[r²SCAN+rVV10] Mo(110) with its terrace covered by 8.0 F per nm², etch step *MoF3 + *F → MoF4(g) (the Mo is an adatom, and takes F from the terrace), 1.12 nm^2 surface supercell (remark: not checked against measurements): activation barrier = 0.34 eV, reverse barrier (from the adsorbed products) = 0.58 eV
[HSE06-D3(BJ)//r²SCAN+rVV10] adsorbate-free m-HfO₂(001), etch step *HfBr2 + HBr(g) → *HfBr2-Br + H (on 1 O) (HBr splitting its H-Br bond; once the site has reacted with 2 HBr), 1.06 nm^2 surface supercell (remark: not checked against measurements; the surface is metastable, as it has a lower form): activation barrier (from the adsorbed state) = 0.04 eV, transition-state energy (relative to the separated reactants) = -0.35 eV, overall barrier (largest rise from any state to a later one) = 0.04 eV
[HSE06-D3(BJ)//r²SCAN+rVV10] methylated amorphous SiO2 (a model of SiOCH), with 2.8 Si-CH3 and 1.4 OH per nm², reaction C3H9Si* + H2 → C3H10Si + H* at a full inhibitor layer of (diethylamino)trimethylsilane (bound by SiMe3(NEt2) + H* → SiC3H9* + C4H11N; 0.7 per nm²), 1.45 nm² cell (remark: r2SCAN+rVV10 missed its lab check on layers' densities and losses; one patch of a glass that a learned potential made; the slab may have a lower form): activation barrier (from the adsorbed state) = 2.64 eV, transition-state energy (relative to the separated reactants) = 2.55 eV, reaction energy (from the separated reactants to the adsorbed products) = 0.80 eV, reaction energy (from the separated reactants to the separated products) = 1.36 eV, desorption energy of the gaseous product = 0.56 eV
[HSE06-D3(BJ)//r²SCAN+rVV10] (100)-oriented Si₀.₅Ge₀.₅ with a 2×1 surface whose dimer atoms each carry one Cl, etch step (*Ge)(*Si)(*SiCl)GeCl + HCl(g) → (*Ge)(*Si)GeCl2 + *SiHCl (HCl breaking the Ge-Si dimer bond), at the Ge that starts bonded to Cl at 2.16, Si at 2.41, Si at 2.47 and Ge at 2.44 Å, whose 2.47 Å bond breaks, 1.22 nm² cell (remark: r2SCAN+rVV10 missed its lab check on barriers; a lower path may exist; one random arrangement of the alloy): activation barrier (from the adsorbed state) = 1.95 eV, transition-state energy (relative to the separated reactants) = 1.77 eV, reverse barrier = 1.66 eV, overall barrier (largest rise from any state to a later one) = 1.95 eV